Within revPBE, Pb4Sn2S4TeSe (C2) (remark: doubtful: it includes the strain energy of another functional's geometry) is found to have a formation energy of -0.38 eV/atom.